First-principles data

Q: What does LDA give for Ga₂NAs (112̄0) (R3m) (thickness t = 5.4 Å) (remark: doubtful: it includes the strain energy of another functional's geometry)?
A: The surface energy σ is 0.69 J m-2.

Task: estimate the HISS result for Zr₄NS (I4₁md).
Answer: theoretical Eg 0.00 eV

Task: estimate the PBEsol result for Hf₃ZnO (Cmcm).
Answer: mean atomic volume 15.9 Å3/atom

Task: estimate the PBEsol result for sulfur on the bromine site in anti-K2NiF4-type K₄OBr₂ (1-in-10 replacement).
Answer: net spin magnetic moment per cell 1 Bohr magnetons and largest atomic spin magnetic moment 0.198 Bohr magnetons

Q: What does LDA give for gold on the magnesium site in magnesium germanium diarsenide (MgGeAs₂) (I4̄2d) (1-in-8 replacement) (remark: doubtful: it includes the strain energy of another functional's geometry)?
A: The energy of substitution is 1.61 eV.

Task: estimate the r2SCAN result for Pd6NiCu (P4/mmm).
Answer: DOS within ~0.4 eV of EF 1.085 states/eV per atom, spin polarisation near the Fermi level -37.68 % and largest atomic spin magnetic moment 1.082 Bohr magnetons

Task: estimate the mBEEF result for phosphorus on the bismuth site in Pd₅ZnBi (P4/mmm) (1-in-4 replacement).
Answer: DOS within ~0.4 eV of EF 0.515 states/eV per atom

Q: What does PBEsol give for a neutral Ti-on-Co antisite (site 1 of 2) in TiNbCo6 (P-6m2) (24-atom cell)?
A: The average outward movement of the atoms coordinating the defect site is 0.052 angstrom and the largest displacement of a host atom is 0.150 angstrom.

Task: estimate the HSE12 result for a (110) film of Sc2PdCu2 (about 12 Å thick (on the ordered crystal's own axes), with Au for the outermost Cu).
Answer: DOS within ~0.2 eV of EF 0.390 states/eV per atom

Task: estimate the rVV10 result for a sheet of Zr3VS8 (R-3m) (2 layers).
Answer: cleavage energy 0.37 J m-2

Q: What does r2SCAN+D3(BJ) give for BaZn₂Sb₂ (Pnma)?
A: The ΔEf is -0.66 eV atom⁻¹.

Task: estimate the PBEsol+SOC result for TmAu₂ (001) (I4/mmm) (thickness t = 4.5 Å).
Answer: surface energy σ 1.18 J m-2

Q: What does HSE06 give for a neutral carbon interstitial in Mg₃Y₃CuZnGa (P3) (supercell size: 27 atoms)?
A: The DOS within ~0.4 eV of EF is 0.556 states/eV per atom.

Q: What does r2SCAN give for F substituting for O (4-fold site) in Ag2In2GeO6 (C2/m) (1 in 18)?
A: The a is 5.453 angstrom, the cell parameter along the b axis is 9.532 angstrom, the unit-cell edge length c is 6.192 angstrom, the mean dopant–neighbour distance over the 4 closest atoms is 2.362 angstrom and the lattice volume change on a per-atom basis is 0.344 %.

Q: What does PBEsol give for CeIr₂Ge₂ (P4/nmm)?
A: The ΔEf is -0.77 eV atom⁻¹.

Task: estimate the HSE06 result for a neutral missing tellurium atom (site 5 of 7) in WV₃SeTe₇ (Cm) (supercell size: 36 atoms).
Answer: DOS within ~0.4 eV of EF 0.124 states/eV per atom, spin polarisation near the Fermi level 33.23 %, net spin magnetic moment per cell 11.03 Bohr magnetons and largest atomic spin magnetic moment 1.954 Bohr magnetons